## isolated system of one neutral manganese atom and one neutral zirconium atom, state: lowest found, energy reference: free atoms
scalar-relativistic Hartree-Fock results
remark: not checked against measurements
interaction energy at a separation of 0.6 Å: 930.4 eV
interaction energy at a separation of 0.7 Å: 536.6 eV
interaction energy at a separation of 0.8 Å: 301.5 eV
interaction energy at a separation of 0.9 Å: 175.0 eV
interaction energy at a separation of 1 Å: 105.5 eV
interaction energy at a separation of 1.1 Å: 65.91 eV

## isolated system of one neutral selenium atom and one neutral gold atom, state: lowest found, energy reference: free atoms
scalar-relativistic MP2 results
remark: not checked against measurements
interaction energy at a separation of 1.8 Å: 1.815 eV
interaction energy at a separation of 2 Å: -1.385 eV
interaction energy at a separation of 2.2 Å: -2.278 eV

## isolated system of one neutral chromium atom and one neutral silver atom, state: lowest found, energy reference: free atoms
scalar-relativistic r²SCAN results
remark: not checked against measurements
interaction energy at a separation of 0.25 Å: 11460.9 eV
interaction energy at a separation of 0.3 Å: 7394.0 eV
interaction energy at a separation of 0.35 Å: 4969.0 eV
interaction energy at a separation of 0.4 Å: 3466.6 eV
interaction energy at a separation of 0.45 Å: 2490.7 eV
interaction energy at a separation of 0.5 Å: 1839.6 eV

## isolated system of one neutral technetium atom and one neutral antimony atom, state: lowest found, energy reference: free atoms
scalar-relativistic MP2 results
remark: not checked against measurements
interaction energy at a separation of 1.1 Å: 164.8 eV
interaction energy at a separation of 1.2 Å: 108.3 eV
interaction energy at a separation of 1.3 Å: 70.69 eV
interaction energy at a separation of 1.6 Å: 19.07 eV
interaction energy at a separation of 1.8 Å: 6.307 eV
interaction energy at a separation of 2 Å: 0.334 eV

## isolated system of one neutral calcium atom and one neutral platinum atom, state: lowest found, energy reference: free atoms
scalar-relativistic r²SCAN results
remark: not checked against measurements; lacks spin-orbit coupling, which matters here
interaction energy at a separation of 1 Å: 143.6 eV
interaction energy at a separation of 1.1 Å: 88.81 eV
interaction energy at a separation of 1.2 Å: 54.60 eV
interaction energy at a separation of 1.3 Å: 32.80 eV
interaction energy at a separation of 1.4 Å: 18.86 eV
interaction energy at a separation of 1.5 Å: 9.993 eV

## an isolated pair of neutral Rh and I atoms, lowest electronic state found, relative to the separate atoms
scalar-relativistic ωB97M-V results
remark: not checked against measurements
interaction energy at a separation of 1.4 Å: 45.34 eV
interaction energy at a separation of 1.5 Å: 28.17 eV
interaction energy at a separation of 1.6 Å: 17.03 eV
interaction energy at a separation of 1.8 Å: 5.028 eV
interaction energy at a separation of 2 Å: -0.031 eV
interaction energy at a separation of 2.2 Å: -2.079 eV

## isolated system of one neutral beryllium atom and one neutral tantalum atom, state: lowest found, energy reference: free atoms
scalar-relativistic MP2 results
remark: not checked against measurements; lacks spin-orbit coupling, which matters here
interaction energy at a separation of 0.7 Å: 155.8 eV
interaction energy at a separation of 0.8 Å: 94.74 eV
interaction energy at a separation of 0.9 Å: 57.91 eV
interaction energy at a separation of 1 Å: 35.70 eV
interaction energy at a separation of 1.1 Å: 22.45 eV
interaction energy at a separation of 1.2 Å: 14.64 eV

## isolated system of one neutral helium atom and one neutral bromine atom, state: lowest found, energy reference: free atoms
scalar-relativistic MP2 results
remark: not checked against measurements
interaction energy at a separation of 0.3 Å: 594.4 eV
interaction energy at a separation of 0.35 Å: 420.5 eV
interaction energy at a separation of 0.4 Å: 309.7 eV
interaction energy at a separation of 0.45 Å: 233.3 eV
interaction energy at a separation of 0.5 Å: 177.4 eV
interaction energy at a separation of 0.6 Å: 103.8 eV

## an isolated pair of neutral Ge and Br atoms, lowest electronic state found, relative to the separate atoms
scalar-relativistic CCSD(T) results
remark: not checked against measurements
interaction energy at a separation of 0.25 Å: 11332.4 eV
interaction energy at a separation of 0.6 Å: 1016.4 eV
interaction energy at a separation of 0.7 Å: 568.0 eV
interaction energy at a separation of 0.8 Å: 325.7 eV
interaction energy at a separation of 0.9 Å: 197.3 eV
interaction energy at a separation of 1 Å: 124.9 eV

## an isolated pair of neutral Mn and Ni atoms, lowest electronic state found, relative to the separate atoms
scalar-relativistic CCSD(T) results
remark: not checked against measurements; less sure, as one determinant describes the pair poorly
interaction energy at a separation of 0.5 Å: 1138.5 eV
interaction energy at a separation of 1.4 Å: 9.371 eV
interaction energy at a separation of 1.6 Å: 2.998 eV
interaction energy at a separation of 1.8 Å: 0.795 eV

## isolated system of one neutral iodine atom and one neutral cesium atom, state: lowest found, energy reference: free atoms
scalar-relativistic LDA results
remark: not checked against measurements
interaction energy at a separation of 1.4 Å: 83.00 eV
interaction energy at a separation of 1.5 Å: 59.52 eV
interaction energy at a separation of 1.6 Å: 42.80 eV
interaction energy at a separation of 1.8 Å: 21.91 eV
interaction energy at a separation of 2 Å: 10.14 eV
interaction energy at a separation of 2.2 Å: 3.410 eV

## an isolated pair of neutral P and Cd atoms, lowest electronic state found, relative to the separate atoms
scalar-relativistic Hartree-Fock results
remark: not checked against measurements
interaction energy at a separation of 0.25 Å: 7762.8 eV
interaction energy at a separation of 0.3 Å: 5166.0 eV
interaction energy at a separation of 0.35 Å: 3593.1 eV
interaction energy at a separation of 0.4 Å: 2521.7 eV
interaction energy at a separation of 0.45 Å: 1811.9 eV
interaction energy at a separation of 0.5 Å: 1337.0 eV

## isolated system of one neutral tellurium atom and one neutral mercury atom, state: lowest found, energy reference: free atoms
scalar-relativistic Hartree-Fock results
remark: not checked against measurements
interaction energy at a separation of 0.9 Å: 565.6 eV
interaction energy at a separation of 1 Å: 362.2 eV
interaction energy at a separation of 1.1 Å: 231.5 eV
interaction energy at a separation of 1.2 Å: 148.8 eV
interaction energy at a separation of 1.3 Å: 96.60 eV
interaction energy at a separation of 1.4 Å: 63.27 eV

## an isolated pair of neutral Ca and La atoms, lowest electronic state found, relative to the separate atoms
scalar-relativistic Hartree-Fock results
remark: not checked against measurements
interaction energy at a separation of 0.25 Å: 11378.6 eV
interaction energy at a separation of 0.3 Å: 7309.8 eV
interaction energy at a separation of 0.35 Å: 4939.4 eV
interaction energy at a separation of 0.4 Å: 3485.1 eV
interaction energy at a separation of 0.45 Å: 2547.4 eV
interaction energy at a separation of 0.5 Å: 1889.2 eV

## isolated system of one neutral sulfur atom and one neutral strontium atom, state: lowest found, energy reference: free atoms
scalar-relativistic ωB97M-V results
remark: not checked against measurements
interaction energy at a separation of 0.2 Å: 11172.3 eV
interaction energy at a separation of 0.25 Å: 6847.4 eV
interaction energy at a separation of 0.3 Å: 4463.5 eV
interaction energy at a separation of 0.35 Å: 3079.7 eV
interaction energy at a separation of 0.4 Å: 2224.9 eV
interaction energy at a separation of 0.45 Å: 1633.0 eV

## isolated system of one neutral xenon atom and one neutral platinum atom, state: lowest found, energy reference: free atoms
scalar-relativistic r²SCAN results
remark: not checked against measurements; lacks spin-orbit coupling, which matters here
interaction energy at a separation of 2 Å: 2.134 eV
interaction energy at a separation of 2.2 Å: -0.003 eV
interaction energy at a separation of 2.4 Å: -0.504 eV

## system of two uncharged Ti atoms in free space, state: lowest found, energy reference: free atoms
scalar-relativistic MP2 results
remark: not checked against measurements
interaction energy at a separation of 0.6 Å: 535.3 eV
interaction energy at a separation of 0.7 Å: 290.2 eV
interaction energy at a separation of 0.8 Å: 165.5 eV
interaction energy at a separation of 0.9 Å: 103.1 eV
interaction energy at a separation of 1 Å: 62.43 eV
interaction energy at a separation of 1.1 Å: 36.64 eV

## an isolated pair of neutral C and Hg atoms, lowest electronic state found, relative to the separate atoms
scalar-relativistic MP2 results
remark: not checked against measurements
interaction energy at a separation of 1.8 Å: 0.180 eV
interaction energy at a separation of 2 Å: -0.308 eV

## an isolated pair of neutral Ti and Cu atoms, lowest electronic state found, relative to the separate atoms
scalar-relativistic CCSD(T) results
remark: not checked against measurements; less sure, as one determinant describes the pair poorly
interaction energy at a separation of 1.2 Å: 28.19 eV
interaction energy at a separation of 1.3 Å: 17.54 eV
interaction energy at a separation of 1.4 Å: 10.96 eV
interaction energy at a separation of 1.5 Å: 6.846 eV
interaction energy at a separation of 1.6 Å: 4.224 eV
interaction energy at a separation of 2 Å: -0.399 eV

## isolated system of one neutral hydrogen atom and one neutral selenium atom, state: lowest found, energy reference: free atoms
scalar-relativistic LDA results
remark: not checked against measurements
interaction energy at a separation of 0.6 Å: 46.46 eV
interaction energy at a separation of 0.7 Å: 26.27 eV
interaction energy at a separation of 0.8 Å: 13.90 eV
interaction energy at a separation of 0.9 Å: 6.309 eV
interaction energy at a separation of 1 Å: 1.690 eV
interaction energy at a separation of 1.1 Å: -1.068 eV

## isolated system of one neutral helium atom and one neutral gold atom, state: lowest found, energy reference: free atoms
scalar-relativistic Hartree-Fock results
remark: not checked against measurements
interaction energy at a separation of 2.4 Å: 0.259 eV
interaction energy at a separation of 2.6 Å: 0.157 eV
interaction energy at a separation of 2.8 Å: 0.094 eV

## isolated system of one neutral lithium atom and one neutral silver atom, state: lowest found, energy reference: free atoms
scalar-relativistic ωB97M-V results
remark: not checked against measurements
interaction energy at a separation of 0.1 Å: 9486.7 eV
interaction energy at a separation of 0.125 Å: 6533.6 eV
interaction energy at a separation of 0.15 Å: 4739.5 eV
interaction energy at a separation of 0.2 Å: 2799.6 eV
interaction energy at a separation of 0.25 Å: 1813.7 eV
interaction energy at a separation of 0.3 Å: 1216.1 eV

## isolated system of one neutral lithium atom and one neutral hafnium atom, state: lowest found, energy reference: free atoms
scalar-relativistic CCSD(T) results
remark: not checked against measurements; lacks spin-orbit coupling, which matters here
interaction energy at a separation of 1.3 Å: 9.056 eV
interaction energy at a separation of 1.4 Å: 6.135 eV
interaction energy at a separation of 1.5 Å: 4.312 eV
interaction energy at a separation of 1.6 Å: 3.076 eV
interaction energy at a separation of 1.8 Å: 1.595 eV
interaction energy at a separation of 2 Å: 0.682 eV

## isolated system of one neutral magnesium atom and one neutral manganese atom, state: lowest found, energy reference: free atoms
scalar-relativistic PBE0 results
remark: not checked against measurements
interaction energy at a separation of 0.15 Å: 10312.5 eV
interaction energy at a separation of 0.2 Å: 5876.7 eV
interaction energy at a separation of 0.25 Å: 3707.0 eV
interaction energy at a separation of 0.3 Å: 2520.7 eV
interaction energy at a separation of 0.35 Å: 1712.3 eV
interaction energy at a separation of 0.4 Å: 1184.0 eV

## isolated system of one neutral phosphorus atom and one neutral mercury atom, state: lowest found, energy reference: free atoms
scalar-relativistic Hartree-Fock results
remark: not checked against measurements
interaction energy at a separation of 0.6 Å: 970.2 eV
interaction energy at a separation of 0.7 Å: 583.6 eV
interaction energy at a separation of 0.8 Å: 360.2 eV
interaction energy at a separation of 0.9 Å: 223.6 eV
interaction energy at a separation of 1 Å: 140.3 eV
interaction energy at a separation of 1.1 Å: 89.87 eV

## an isolated pair of neutral F and Bi atoms, lowest electronic state found, relative to the separate atoms
scalar-relativistic PBE0 results
remark: not checked against measurements; lacks spin-orbit coupling, which matters here
interaction energy at a separation of 0.9 Å: 148.6 eV
interaction energy at a separation of 1 Å: 93.33 eV
interaction energy at a separation of 1.1 Å: 56.67 eV
interaction energy at a separation of 1.2 Å: 33.17 eV
interaction energy at a separation of 1.3 Å: 18.33 eV
interaction energy at a separation of 1.4 Å: 9.074 eV

## isolated system of one neutral cobalt atom and one neutral palladium atom, state: lowest found, energy reference: free atoms
scalar-relativistic MP2 results
remark: not checked against measurements
interaction energy at a separation of 1.3 Å: 26.61 eV
interaction energy at a separation of 1.4 Å: 16.62 eV
interaction energy at a separation of 1.8 Å: 1.386 eV
interaction energy at a separation of 2 Å: -0.517 eV

## isolated system of one neutral chlorine atom and one neutral osmium atom, state: lowest found, energy reference: free atoms
scalar-relativistic ωB97M-V results
remark: not checked against measurements
interaction energy at a separation of 0.3 Å: 7520.9 eV
interaction energy at a separation of 0.35 Å: 5036.2 eV
interaction energy at a separation of 0.4 Å: 3483.3 eV
interaction energy at a separation of 0.45 Å: 2454.5 eV
interaction energy at a separation of 0.5 Å: 1764.8 eV
interaction energy at a separation of 0.6 Å: 975.2 eV

## isolated system of one neutral gallium atom and one neutral hafnium atom, state: lowest found, energy reference: free atoms
scalar-relativistic PBE0 results
remark: not checked against measurements
interaction energy at a separation of 0.8 Å: 443.0 eV
interaction energy at a separation of 0.9 Å: 267.5 eV

## isolated system of one neutral chlorine atom and one neutral lead atom, state: lowest found, energy reference: free atoms
scalar-relativistic MP2 results
remark: not checked against measurements; less sure, as one determinant describes the pair poorly
interaction energy at a separation of 0.5 Å: 1992.8 eV

## isolated system of one neutral yttrium atom and one neutral xenon atom, state: lowest found, energy reference: free atoms
scalar-relativistic r²SCAN results
remark: not checked against measurements
interaction energy at a separation of 3.75 Å: 0.021 eV

## an isolated pair of neutral K and Re atoms, lowest electronic state found, relative to the separate atoms
scalar-relativistic PBE0 results
remark: not checked against measurements
interaction energy at a separation of 0.7 Å: 617.0 eV
interaction energy at a separation of 0.8 Å: 370.7 eV
interaction energy at a separation of 0.9 Å: 227.7 eV